First-principles data

1. Zr2TaNb2Mn6Fe2Al2 (I-4, no. 82), (310) surface plane: r²SCAN surface energy σ 2.3 J/m2
2. Cr3OsO6F2 (P2, no. 3): r2SCAN+rVV10 modulus of rigidity 97 GPa, Young's modulus E 252 GPa
3. Mg2Fe6Ni6As7 (P-6, no. 174): r²SCAN formation energy from the elements -0.2 eV atom⁻¹
4. YRuGaSb3 (I4/mmm, no. 139): r2SCAN+rVV10 mass per unit volume 7.56 g/cm3, energy relative to the most stable decomposition products 42 meV per atom, cohesive energy of the solid 4.37 eV atom⁻¹, density of states at the Fermi level 0.26 per eV per atom
5. CsBi2VO6 (P-1, no. 2): G₀W₀@r2SCAN (with r2SCAN's spin-orbit coupling added) calculated spin-orbit-corrected G0W0 minimum direct gap 4.20 eV, calculated G0W0+SOC direct–fundamental gap difference 0.27 eV
6. Pm3TlN (Pm-3m, no. 221): r2SCAN+rVV10 formation energy from the elements -1.1 eV atom⁻¹
7. LaAuS (C2/m, no. 12): r2SCAN+rVV10 formation energy from the elements -1.5 eV atom⁻¹
8. Ag3PdGaO4 (C2/m, no. 12): r²SCAN magnetic moment 0.0 μ_B/atom